Computed values

## molybdenite (MoS2) (#194), nearest-neighbor Ta_{Mo}–F_{S} pair, polytype 2H, measured unit-cell dimensions, charge q = 0
r²SCAN results
remark: such values missed their lab check, which had only other elements
ΔEB(S 2p) w.r.t. perfect bulk (initial-state approx., 1 atom, 2.4 Å from defect center): -0.21 eV
initial-state Mo 3d BE shift vs. the perfect crystal (avg. of 2 atoms, 2.5 Å from defect center): 0.23 eV
initial-state S 2p BE shift vs. the perfect crystal (avg. of 2 atoms, 2.6 Å from defect center): -0.28 eV
initial-state S 2p BE shift vs. the perfect crystal (avg. of 2 atoms, 3.3 Å from defect center): -0.23 eV
ΔEB(Mo 3d) w.r.t. perfect bulk (initial-state approx., 1 atom, 3.3 Å from defect center): -0.07 eV
ΔEB(Mo 3d) w.r.t. perfect bulk (initial-state approx., 1 atom, 3.4 Å from defect center): -0.07 eV